DFT results

With HSE06+SOC, we obtain for holes in AgCu2PSe4 (I-42m) a Seebeck coefficient S at T = 600 K and doping concentration 1e+18 cm⁻³ of 615 μV K⁻¹, a Seebeck coefficient S at T = 600 K and doping concentration 1e+19 cm⁻³ of 422 μV K⁻¹, a Seebeck coefficient S at T = 600 K and doping concentration 1e+20 cm⁻³ of 256 μV K⁻¹ and a Seebeck coefficient S at T = 600 K and doping concentration 1e+21 cm⁻³ of 130 μV K⁻¹.

With r²SCAN+U, we obtain for Ni15O28 (P-1, No. 2) an atomic volume of 10.5 Å3/atom.

With r²SCAN+U, we obtain for Ca2W3O8 (Cm, No. 8) (300 K) a κL along a of 7.3 W m⁻¹ K⁻¹, a κL,b of 11 W m⁻¹ K⁻¹ and a lattice thermal conductivity along the c axis of 13 W m⁻¹ K⁻¹.

Calculations on electrons in Cs2Te3 (Cmc21) with HSE06+SOC yield a Seebeck coefficient S at T = 600 K and doping concentration 1e+18 cm⁻³ of -534 μV K⁻¹, a Seebeck coefficient S at T = 600 K and doping concentration 1e+19 cm⁻³ of -338 μV K⁻¹, a Seebeck coefficient S at T = 600 K and doping concentration 1e+20 cm⁻³ of -155 μV K⁻¹ and a Seebeck coefficient S at T = 600 K and doping concentration 1e+21 cm⁻³ of -37 μV K⁻¹.